DFT results

At the r2SCAN+D3(BJ) level, a neutral zinc-site vacancy (site 2 of 3) in CaAg₂Zn₉ in C2/m (36-atom cell, from the pure elements) shows a formation energy of 0.87 eV.

According to r2SCAN+D3(BJ), a neutral beryllium-site vacancy in BeZnS₂ in Pna2₁ (32-atom cell) (remark: doubtful: the moment doesn't fit the electron count, so bands are partly filled on this k-mesh) has a total magnetization of the cell of 1.855 μB and a maximum spin magnetic moment on a single atom of 0.237 μB.

At the HSE level, LaCrFeP₂ in I4̄m2 shows a DOS within ~0.4 eV of E_F of 0.377 states/eV per atom, a spin polarization near the Fermi level of 9.90 % and a maximum spin magnetic moment on a single atom of 2.552 μB.

According to PET-OMAD-S (machine-learned potential), a silicon dopant on an aluminum site (site 2 of 2) in NbPt₁₂Al₃ in P4/mmm (1 in 6) has a substitutional energy of 1.21 eV.

At the GGA-PBEsol level, the (11-20) surface of RuNi3Cu2 in P3m1 (7.6 Å film) shows a nearest-neighbor distance averaged over all atoms of 2.397 Å, a film thickness (nucleus to nucleus) of 6.276 Å and a minimum interatomic distance of 2.325 Å.

According to MS1, the (100) facet of AgSbSe₃ in C2/m (6.8 Å film) (remark: doubtful) has a workfunction of 5.10 eV.

At the HSE level, the (110) facet of Nb₅Ir₄Pd in P4/mmm (6.0 Å film) shows a workfunction of 4.28 eV.

At the SevenNet-l3i5 (machine-learned potential) level, a neutral tungsten-site vacancy in Ta₄WC₂N₃ in P3m1 (40-atom cell, from the pure elements) shows a formation energy of 2.17 eV.

According to GGA-PBEsol, the (010) facet of BaSi in Pnma (10.2 Å film) has a workfunction of 2.58 eV.

According to r2SCAN+D3(BJ)-ATM, a sheet of Ca₂HgBr₆ in C2/m (4 layers) has an ionization energy of 7.45 eV.

According to optB86b-vdW, a zinc dopant on a nickel site (site 3 of 5) in Ni₁₂Sn₃Bi in P4/mmm (8.33% Zn) has a DOS within ~0.4 eV of E_F of 0.716 states/eV per atom.

At the HISS level, the (112̄0) facet of Ru₄RhNi in P3m1 (4.0 Å film) shows a workfunction of 4.24 eV.

At the r²SCAN level, a neutral Ir-on-W antisite in W2Ir9Pd in P4/mmm (48-atom cell) shows a DOS within ~0.4 eV of E_F of 0.681 states/eV per atom.

At the BEEF-vdW level, the (100) facet of GdAu₂Si₂ in I4/mmm (8.5 Å film) shows a DOS within ~0.2 eV of E_F of 0.871 states/eV per atom, a spin polarization near the Fermi level of -34.31 % and a maximum spin magnetic moment on a single atom of 6.735 μB.

At the r²SCAN level, a neutral palladium-site vacancy (site 2 of 5) in Mg₃Pd₁₂Al in P4/mmm (32-atom cell, from the pure elements) shows a formation energy of 1.04 eV.

At the GGA-PBEsol level, a molybdenum dopant on a niobium site (site 3 of 4) in Nb₄IrPd₃Si₄ in Pm (1 in 8) shows a substitutional energy of 0.97 eV.